Simulation summary

Pd3Ag2CuSn2 [Pmm2]
functional: optB88-vdW
remark: doubtful: it includes the strain energy of another functional's geometry
ΔEf: -0.20 eV/atom

FeRu [P4/mmm]
functional: DFT (PBEsol)
remark: doubtful
ΔEf: 0.15 eV/atom

chlorargyrite (silver(I) chloride)
functional: PET-MAD-S 1.6 (machine-learned potential)
ΔEf: -0.64 eV/atom
experimental value: formation enthalpy -127.1 kJ/mol (chlorargyrite, 298.15 K)

BiSbSe3 [R3m]
functional: DFT (PBE)
remark: doubtful: it includes the strain energy of another functional's geometry
ΔEf: -0.30 eV/atom

TaGeSi [P3212]
functional: DFT (PBEsol)
ΔEf: -0.43 eV/atom

FeB-type titanium monoboride
functional: DFT (PBE)
remark: doubtful: it includes the strain energy of another functional's geometry
ΔEf: -0.82 eV/atom
experimental value: formation enthalpy -160.25 kJ/mol (298 K)

scandium orthoaluminate [R3c]
functional: SevenNet-0+D3(BJ) (machine-learned potential)
ΔEf: -3.37 eV/atom

Zr2GeSiO8 [Imm2]
functional: DFT (PBEsol)
ΔEf: -2.72 eV/atom

Ga3AsSbP [Cm]
functional: MACE-MPA-0+D3(BJ) (machine-learned potential)
ΔEf: -0.26 eV/atom

Mg4Zn4TeSe7 [Pm]
functional: PET-OMat-S+D3(BJ) (machine-learned potential)
ΔEf: -0.86 eV/atom

GeTiO3 [R-3], two-dimensional (2D) nanosheet, 1 layer
functional: DFT (LDA)
remark: doubtful: it includes the strain energy of another functional's geometry
ΔEf: -2.53 eV/atom

Zn2AsBr [R3m]
functional: PET-OMAD-S+D3(BJ) (machine-learned potential)
ΔEf: -0.30 eV/atom

CaMg2I6 [C2/m]
functional: PBE+D3(BJ)
ΔEf: -1.58 eV/atom

molybdenum monophosphide [P-6m2]
functional: DFT (PBEsol)
ΔEf: -0.76 eV/atom

HfZrTiSiO8 [Imm2]
functional: DFT (PBEsol)
ΔEf: -3.18 eV/atom

W5Mo2 [Fmmm]
functional: DFT (PBEsol)
ΔEf: 0.00 eV/atom

Ga3Al2Sb5 [Imm2]
functional: DFT (PBEsol)
remark: doubtful: it includes the strain energy of another functional's geometry
ΔEf: -0.12 eV/atom

Hf9Ta3In10 [C2/m]
functional: SevenNet-0 (machine-learned potential)
ΔEf: -0.06 eV/atom

LiAgNb2N3F3 [C2]
functional: DFT (PBEsol)
ΔEf: -1.55 eV/atom

In2GeCl3I3 [R3m]
functional: DFT (LDA)
ΔEf: -0.77 eV/atom

Fe6CoPdNi2 [P4mm]
functional: MACE-MPA-0 (machine-learned potential)
remark: doubtful: it relaxed to a cell whose proportions differ from the given one's by over 8%
ΔEf: 0.01 eV/atom

VMoN2 [P-6m2]
functional: DFT (PBEsol)
ΔEf: -0.87 eV/atom

PaSO [F-43m]
functional: DFT (r2SCAN)
ΔEf: -2.35 eV/atom

In4GaP2Sb3 [Cm]
functional: PW91
remark: doubtful: it includes the strain energy of another functional's geometry
ΔEf: -0.16 eV/atom

TaMoSe4 [Pmmn]
functional: optB88-vdW
remark: doubtful: it includes the strain energy of another functional's geometry
ΔEf: -0.72 eV/atom

CuYOS [R3m]
functional: DFT (r2SCAN)
remark: doubtful: it includes the strain energy of another functional's geometry
ΔEf: -2.11 eV/atom

CsKSn4Cl10 [I422]
functional: PET-OMAD-S (machine-learned potential)
ΔEf: -1.32 eV/atom

In3P2As [I-4m2]
functional: AM05
remark: doubtful: it includes the strain energy of another functional's geometry
ΔEf: -0.20 eV/atom

AuAg3 [R-3m]
functional: DFT (PBEsol)
ΔEf: -0.02 eV/atom

InGaSe2 [P63mc], sheet, 1 layer
functional: DFT (LDA)
ΔEf: -0.46 eV/atom

Bi4TeS5, sheet
functional: DFT (PBE)
ΔEf: -0.29 eV/atom

hafnium dioxide [P-3m1], two-dimensional (2D) nanosheet, 1 layer
functional: SevenNet-l3i5+D3(BJ) (machine-learned potential)
ΔEf: -3.28 eV/atom